First-principles data

1. MgWO4 (Cmmm): NEVPT2 E(³T_2) of Ni²⁺ 0.95 eV, Ni²⁺ ³A_2 → ³T_1(F) transition energy 1.66 eV, ligand-field excitation energy to the ³T_1(P) state of nickel(II) 3.30 eV
2. beta-MgMoO<sub>4</sub>: NEVPT2 E(³T_2) of Ni²⁺ 0.972 eV, Ni²⁺ ³A_2 → ³T_1(F) transition energy 1.65 eV, ligand-field excitation energy to the ³T_1(P) state of nickel(II) 3.28 eV
3. MgO (Fm-3m): NEVPT2 E(³T_2) of Ni²⁺ 1.147 eV, Ni²⁺ ³A_2 → ³T_1(F) transition energy 1.95 eV, ligand-field excitation energy to the ³T_1(P) state of nickel(II) 3.49 eV
4. Mg6SiO8 (Fm-3m): NEVPT2 E(³T_2) of Ni²⁺ 1.156 eV, Ni²⁺ ³A_2 → ³T_1(F) transition energy 1.96 eV, ligand-field excitation energy to the ³T_1(P) state of nickel(II) 3.51 eV
5. Zn2TiO4 (P4322): NEVPT2 E(³T_2) of Ni²⁺ 1.171 eV, Ni²⁺ ³A_2 → ³T_1(F) transition energy 1.97 eV, ligand-field excitation energy to the ³T_1(P) state of nickel(II) 3.53 eV